Calculations on GaB₂P₃ (#36) (biaxially strained by +2.4% in the (100) plane, cell otherwise fixed) with GGA-PBE yield a strain-induced change in total energy of 16.15 meV/atom and a mean in-plane stress σ_∥ (positive = tensile) of 7.171 GPa. Calculations on rhombohedral BaTiO3 (R3m) (+4.5% biaxial strain in the (0001) plane) with WC yield a strain-induced change in total energy of 44.54 meV/atom and a mean in-plane stress σ_∥ (positive = tensile) of 11.36 GPa. With GGA-PBE, we obtain for LaAsTe (Pnma) (+1.2% biaxial strain in the (001) plane) a strain-induced change in total energy of 2.903 meV/atom and a mean in-plane stress σ_∥ (positive = tensile) of 1.346 GPa. Calculations on Pb₃S₂Se (#71) (uniaxially strained by +0.75% along [100]) with PET-MAD-S 1.6 (machine-learned potential) yield a strain-induced change in total energy of 0.242 meV/atom and an applied uniaxial stress (σ > 0 for tension) of 0.374 GPa.